Calculated properties

According to DFT (r2SCAN), Ta3HfO6 [R-3, no. 148] has a formation energy of -2.90 eV/atom.
At the r2SCAN+rVV10 level, ZnAu2La2BaSb4 [I-42d, no. 122] shows a volume of 27.0 Å³/atom.
According to r2SCAN+rVV10, cubic perovskite barium titanium oxide has a formation energy of -3.48 eV/atom. Experiment gives BaTiO3 (P4mm) a formation enthalpy of -1659.8 kJ/mol (298 K).
According to hybrid DFT (HSE06), Zn2AgBO4 [I-42m, no. 121] has a calculated least direct gap of 3.06 eV, a density of 6.22 g/cm³ and an energy above competing phases of 59 meV/atom.
At the DFT (r2SCAN) level, NiTbSi2(100) [Cmcm, no. 63] (no spin) shows a work function of 4.17 eV.
At the HSE06+D3 level, BiAgTeSe [R3m, no. 160] shows a volume of 25.5 Å³/atom.
According to r2SCAN+rVV10, for the best-conducting or the mean polarisation, Ta3N4 [I-4m2, no. 119] (remark: above a zero of ε1 at 1.28 eV that is too damped to count) has an energy of the lowest plasmon for the best-conducting or the mean polarisation of 15.98 eV.
According to Boltzmann equation in r2SCAN+U, Be5Cu2SiO8 [P2/m, no. 10] (temperature: 300, grain: 20) has a mean lattice thermal conductivity at 300 K by the Boltzmann equation in r2SCAN+U of 13.02 W/(m K), a lattice thermal conductivity in its worst direction at 300 K by the Boltzmann equation in r2SCAN+U of 10.93 W/(m K), a ratio of the best direction's lattice thermal conductivity to the worst's at 300 K by the Boltzmann equation in r2SCAN+U of 1.30, a mean width of the phonons, as a share of their frequency, at 300 K by the Boltzmann equation in r2SCAN+U of 3.71 %, a share of the lattice thermal conductivity that is tunnelling between modes at 300 K by the Boltzmann equation in r2SCAN+U of 6.64 % and a mean lattice thermal conductivity in r2SCAN+U at 300 K in grains of 20 nm of 6.1 W/(m K).
According to DFT (r2SCAN), V9CON7 [P-6m2, no. 187] has a shear modulus of 265 GPa and a Young's modulus of 633 GPa.
At the DFT (r2SCAN) level, the (10-11) surface of Zr3Ru2CuIn3 [P-62m] shows a surface energy of 1.67 J/m2.
At the DFT (r2SCAN) level, ordered Mg0.5Cd0.5Ag3 [Fm-3m, no. 225] shows a shear modulus of 30 GPa and a Young's modulus of 81 GPa.
At the phonons at Γ and the response to a field (r2SCAN) level, Sr3As4 [Fdd2, no. 43] (temperature: 600, bands: hse06, carriers: electrons, doping: 19) shows a static permittivity, as AMSET was given it of 15.9 and a polar phonon's effective energy of 19 meV.